DFT results

monoclinic Li3H3P2 [No. 6]
functional: HSE06
calculated lowest direct bandgap: 2.719 eV

rhombohedral SnWS4 [No. 160]
functional: HSE06+D3(BJ)
calculated lowest direct bandgap: 1.639 eV
hole conductivity effective mass (directional harmonic mean): 0.683 m₀